DFT results

Crystal, Case, Method, Remark, Al 2p3/2 core-level shift from the substrate line (final-state part only) [eV]
F/AlN(0001) at θ = 0.75 F per surface Al, surface Al atom (bonded to F and 3 N; 1.7 Å below the surface's top heavy atom; one of 3 alike), r2SCAN ΔSCF on r2SCAN+rVV10 geometries, "its lab check passed, but had no case like this; the slab has an unscreened polarization field", 0.43